Simulation summary

| Compound | Symmetry | System | Method | Remark | Result |
|---|---|---|---|---|---|
| TaRh2Ni(100) slab | I4/mmm, no. 139 | thickness t = 5.8 Å | r²SCAN | - | average DOS within approximately ±0.2 eV of the Fermi level 0.865 states/eV per atom |
| Ti2Pt | I4/mmm, no. 139 | - | rev-vdW-DF2 | - | average DOS within approximately ±0.2 eV of the Fermi level 0.606 states/eV per atom; ⟨vF⟩ 4.629 10⁵ m/s |
| Ga3NAsSb | Imm2 | (010) surface, 3.9 Å film | LDA | doubtful: the k-points may have missed a band edge, or a crossing of bands | average DOS within approximately ±0.2 eV of the Fermi level 0.058 states/eV per atom |
| Cr4Ni | Fmmm | - | r²SCAN | - | average DOS within approximately ±0.2 eV of the Fermi level 0.814 states/eV per atom |
| Ti3GaO | Cmcm, no. 63 | - | HSE06 | - | average DOS within approximately ±0.2 eV of the Fermi level 0.490 states/eV per atom |
| Au8Al | C2/m, no. 12 | - | HISS | - | average DOS within approximately ±0.2 eV of the Fermi level 0.227 states/eV per atom |
| Ir8Rh | - | film with its surfaces parallel to the (100) planes, roughly 8 Å in thickness, corresponding to a {110} face of the cubic parent | PBEsol | - | average DOS within approximately ±0.2 eV of the Fermi level 1.151 states/eV per atom |
| Pd4AuZn5 | P4/mmm, no. 123 | - | PBEsol | - | average DOS within approximately ±0.2 eV of the Fermi level 0.257 states/eV per atom |
| Pd4Au4Ag(100) slab | I4/mmm, no. 139 | thickness t = 16.9 Å | r2SCAN+SOC | - | average DOS within approximately ±0.2 eV of the Fermi level 0.637 states/eV per atom |
| Sr3BiS4 | I4/mmm, no. 139 | - | HSE06 | - | average DOS within approximately ±0.2 eV of the Fermi level 0.111 states/eV per atom |
| ZrNiAuAl | - | film with its surfaces parallel to the (10-10) planes, ≈11 Å thick, Au → Pd substitution at the outermost Au sites | rev-vdW-DF2 | - | average DOS within approximately ±0.2 eV of the Fermi level 0.717 states/eV per atom |
| Pt3Au(110) slab | Pmmm, no. 47 | thickness t = 4.6 Å | AM05 | doubtful | average DOS within approximately ±0.2 eV of the Fermi level 1.704 states/eV per atom |
| GdPtSi(110) slab | I41md, no. 109 | thickness t = 7.2 Å | r²SCAN | - | average DOS within approximately ±0.2 eV of the Fermi level 0.580 states/eV per atom; near-EF spin polarization 10.34 %; largest atomic spin magnetic moment 6.858 Bohr magnetons |
| Y2SnC | P63/mmc, no. 194 | - | EV93 | - | average DOS within approximately ±0.2 eV of the Fermi level 0.342 states/eV per atom |
| Y5InSe4(100) slab | I4/m, no. 87 | thickness t = 9.2 Å | MS-B86bl | - | average DOS within approximately ±0.2 eV of the Fermi level 0.413 states/eV per atom |
| Hf2CBi(11-20) slab | P63/mmc, no. 194 | thickness t = 3.4 Å | HSE06 | - | average DOS within approximately ±0.2 eV of the Fermi level 0.285 states/eV per atom |
| Ti4NbCo5(101) slab | P4/mmm, no. 123 | thickness t = 11.4 Å | r²SCAN | - | average DOS within approximately ±0.2 eV of the Fermi level 0.653 states/eV per atom; near-EF spin polarization 40.65 %; largest atomic spin magnetic moment 1.567 Bohr magnetons |
| Sc8FeCu2(110) slab | C2/m, no. 12 | thickness t = 13.4 Å | HSE06 | - | average DOS within approximately ±0.2 eV of the Fermi level 0.515 states/eV per atom |
| NbFe4Pt5(101) slab | P4/mmm, no. 123 | thickness t = 10.8 Å | PBEsol | - | average DOS within approximately ±0.2 eV of the Fermi level 0.830 states/eV per atom; near-EF spin polarization -32.54 %; largest atomic spin magnetic moment 3.095 Bohr magnetons |
| TaCo2Ni | - | film with its surfaces parallel to the (100) planes, with a thickness of about 9 Å | r²SCAN | - | average DOS within approximately ±0.2 eV of the Fermi level 0.670 states/eV per atom; near-EF spin polarization -22.24 %; largest atomic spin magnetic moment 1.984 Bohr magnetons |
| In2AlSb3(100) slab | Pmmn, no. 59 | thickness t = 10.0 Å | r²SCAN | - | average DOS within approximately ±0.2 eV of the Fermi level 0.326 states/eV per atom |
| 6R-CaSi2 | R-3m | (11-20) surface, 5.8 Å film | r²SCAN | - | average DOS within approximately ±0.2 eV of the Fermi level 0.460 states/eV per atom |
| Pd5Au2Zn2(010) slab | C2/m, no. 12 | thickness t = 6.0 Å | SG4 | - | average DOS within approximately ±0.2 eV of the Fermi level 0.627 states/eV per atom |
| oP10-FeB4(001) slab | - | thickness t = 7.5 Å | PBEsol | - | average DOS within approximately ±0.2 eV of the Fermi level 0.278 states/eV per atom; near-EF spin polarization -0.50 %; largest atomic spin magnetic moment 0.796 Bohr magnetons |